DFT (r2SCAN) gives the (110) surface of C15 TaV<sub>2</sub> (Fd-3m) a surface energy of 2.9 J/m2. DFT (r2SCAN) gives the (0001) surface of Sc<sub>4</sub>Ag<sub>2</sub>ZnSn<sub>2</sub> (P-3m1) a surface energy of 0.9 J/m2. DFT (r2SCAN) predicts that the (01-14) surface of Li<sub>3</sub>Nd<sub>2</sub>LuSe<sub>2</sub>S<sub>4</sub> (P-3m1) has a surface energy of 0.5 J/m2. DFT (r2SCAN) gives the (110) surface of Nb<sub>3</sub>Au<sub>2</sub> (I4/mmm) a surface energy of 1.8 J/m2. DFT-PBE predicts that the (100) surface of cubic antiperovskite Ba<sub>3</sub>SnO has a surface energy of 0.6 J/m2. DFT (r2SCAN) gives the (100) surface of ZrPdP (Pnma) a surface energy of 1.8 J/m2. DFT (r2SCAN) gives the (331) surface of cubic SrF2 (Fm-3m) a surface energy of 0.6 J/m2. Experimentally, SrF2 (fluorite, Fm-3m) has a surface energy of 0.42 J/m² (controlled cleavage). DFT (r2SCAN) gives the (01-15) surface of ZrNbIr2Sn2 (R3m) a surface energy of 1.9 J/m2.